Simulation summary

[DFT-r2SCAN] Cu1 Ge3 V12 in Pmmm, orthorhombic: average volume per atom = 13.3 Å^3/atom
[DFT-HSE06] ordered Mg0.25Cd0.75Te in P-43m, cubic: computed Eg = 1.99 eV
[DFT-r2SCAN] P1 Pd5 Tl1 in P4/mmm, tetragonal, (001) facet: ΔE_H* (r2SCAN) = -0.44 eV, ΔE_S* (r2SCAN) = -0.91 eV, r2SCAN-calculated ΔΔE_ads(H − S) = 0.47 eV
[the study of a defect (r2SCAN, against HSE06's band edges)] ordered Hg0.2Cd0.8S in R3m, rhombohedral, sodium replacing cadmium: ΔHf of the defect at EF = E_VBM + Eg/2 in its most favorable growth limit = 0.71 eV
[r2SCAN+rVV10] CsBiTe2 in R-3m, neutral Te vacancy, Te-rich: E_form = 2.41 eV
[DFT-r2SCAN] In1 O6 Sb1 Zn2 in R3, rhombohedral: average volume per atom = 11.3 Å^3/atom
[DFT-r2SCAN] Hf1 N1 Zr1 in P3m1, trigonal: bulk modulus B = 166 GPa
[DFT-HSE06] Hf1 Se5 in Cmcm, orthorhombic: net magnetization = 0.00 μ_B/atom
[DFT-r2SCAN] Nb1 W7 in P4/mmm, tetragonal, (312) facet: work function Φ = 4.21 eV
[DFT-r2SCAN] Cu1 Sc2 Se1 in Cmcm, orthorhombic: shear elastic modulus = 46 GPa, Young's modulus of elasticity = 118 GPa
[r2SCAN+rVV10] NpAsTe in P21/m: maximum local magnetic moment = 3.68 Bohr magnetons, saturation magnetization = 0.00 T, absolute spin polarisation at the Fermi level = 0.00 %, magnetic energy difference ΔE = E_other − EFM (lowest-energy other order) = -164 meV per magnetic atom
[derived from HSE06, and from a hydrogen-like model (on r2SCAN's band mass), and from the study of a defect (r2SCAN, against HSE06's band edges)] inverse spinel zinc orthostannate in Imma, orthorhombic, hydrogen interstitial defect: ΔEf(H⁺) for EF at the donor level of hydrogen = 1.45 eV
[RPBE] Cu1 Si1 Zr1 in Pnma, orthorhombic, (210) facet: ΔE_ads(OH) at the RPBE level = -1.14 eV, ΔE_ads(CO) at the RPBE level = -1.00 eV, RPBE adsorption energy difference (OH minus CO) = -0.14 eV
[DFT-r2SCAN] Li3Ba2TaN4 in C2/c: average volume per atom = 15.4 Å^3/atom
[DFT-r2SCAN] B4 Mn3 Mo1 in Pm, monoclinic: formation enthalpy = -0.45 eV per atom
[DFT-PBEsol] Al1 Fe5 Si4 in P4/mmm, tetragonal, (111) facet, no spin: surface formation energy = 2.55 J m-2
[band alignment in G0W0 (on r2SCAN's bands)] γ-TCP, (0001) facet (remark: about 3.2 eV more on a face of like energy): IP (G0W0, most stable surface) = 6.59 eV, EA (G0W0, most stable surface) = -2.40 eV
[DFT-r2SCAN] B3 Co10 Mn1 in Fm-3m, cubic, carbon interstitial defect: single-atom carbon binding energy in the host = -1.15 eV, change in cell volume induced by one extra carbon atom = 3.2 Å³, difference in total cell magnetic moment (with minus without one interstitial C atom) = -3.26 Bohr magnetons
[r2SCAN+rVV10] Sr2NbMoO6 in C2/m, (100) surface: surface formation energy = 1.55 J m-2
[DFT-r2SCAN] Ca8 Mn3 N8 in C2/m, monoclinic, (201) facet: surface formation energy = 0.82 J m-2
[DFT-r2SCAN] O19 Rb8 Ta6 in R-3, rhombohedral, (11-20) facet (remark: perhaps lowered by a distortion): surface formation energy = 0.27 J m-2
[r2SCAN+rVV10] calcium indate in Fd-3m, cubic, (100) facet: semi-local DFT electron affinity (EA) = 3.21 eV, semilocal ionization energy = 5.83 eV
[DFT-HSE06] S3 Sb1 Sc1 in Pnma, orthorhombic: net magnetization = 0.00 μ_B/atom
[DFT-r2SCAN] Al1 Er2 Os2 in Immm, orthorhombic: ρ = 12.36 g cm⁻³, signed distance to the hull of all other phases (positive above) = 10 meV/atom, density of states at the Fermi energy = 0.71 per eV per atom
[DFT-r2SCAN] TiTa2C2 in C2/c, (10-1) surface: work function Φ = 4.02 eV
[G0W0 from r2SCAN (with r2SCAN's spin-orbit coupling added)] PbSe in Cmcm: minimum vertical band gap from one-shot GW with spin-orbit coupling = 1.03 eV, computed minimum direct gap minus fundamental gap from G0W0 with spin-orbit coupling = 0.04 eV
[DFT-r2SCAN] Hf2 Os1 Ru1 in Fm-3m, cubic, (111) facet: surface formation energy = 2.92 J m-2
[r2SCAN+rVV10] HfZr4O in C2/c, (331) surface: surface formation energy = 2.12 J m-2
[r2SCAN, against HSE06's band edges] magnesium orthotellurate in R-3, rhombohedral, hydrogen interstitial defect: donor level below the CBM = 1.53 eV, depth ΔE of the deepest defect level from the closer of Ec and Ev = 1.53 eV, formation energy of H_i⁺ at the VBM = -1.93 eV
[DFT-r2SCAN] Sr23PbHf4O32 in Cmmm: bulk modulus B = 94 GPa
[r2SCAN+rVV10] As2 Ge1 Te4 in R3m, rhombohedral: net magnetization = 0.00 μ_B/atom
[DFT-HSE06] Cd1 F1 I1 O3 in P212121, orthorhombic: average volume per atom = 14.9 Å^3/atom